Computed values

We ran PBEsol on the band of the bend of OH bonded to two Hf (the 3rd highest in wavenumber of 3 such; one mode per cell) at the reacting site after the step O-H* + MoO2Cl2 → O-MoO2Cl* + HCl on hydroxylated monoclinic HfO2(-111) slab carrying 2.3 bridging and 2.3 terminal OH groups per square nanometer (1.3 nm² cell) (remark: such values missed their lab check in r2SCAN+rVV10; the product may have lower forms) and found that its harmonic wavenumber is 618 cm-1.
When a F atom occupying an O lattice site in cassiterite (tin dioxide) (charge +1) is calculated with HSE06, the distance from F to Sn (the 3 nearest Sn) is 2.20 Å, the stretching force constant between F and Sn (the 3 nearest Sn) is 1.7 eV/Å², the distance from F to O (the nearest O) is 2.59 Å and the stretching force constant between F and O (the nearest O) is 3.7 eV/Å².
When monoclinic P21/c Hf0.5Zr0.5O2 with 6.25% cation-site Y doping and 1.56% of O sites vacant for charge compensation (clamped to the polar phase's (001) plane at +2% biaxial strain, in its own lowest orientation, one quasi-random Hf15Zr15Y2O63 cell) is calculated with HSE06 on r2SCAN+rVV10 geometries (remark: not checked against measurements), the highest filled level relative to the polar Pca21 film's (aligned at the anions) is 0.10 eV and the lowest empty level relative to the polar Pca21 film's (aligned at the anions) is 0.44 eV.
We ran r2SCAN on an O atom (bonded to 2 In and 1 Zn; to 3 In and 1 Zn without the defect; 3.18 Å from the defect) at an O vacancy holding two H (charge 0; as two H on metals; the missing O was bonded to 4 Zn; nearest metals Zn at 1.9 Å, Zn at 2.0 Å, Zn at 2.1 Å, Zn at 2.1 Å and Zn at 3.7 Å) in amorphous indium gallium zinc oxide with an atomic ratio of In:Ga:Zn = 1:1:4 (remark: such values missed their lab check; a learned potential made the glass; includes a lasting rearrangement of the glass) and found that its quadrupole coupling C_Q of ¹⁷O is 5.26 MHz and its field-gradient asymmetry η is 0.36.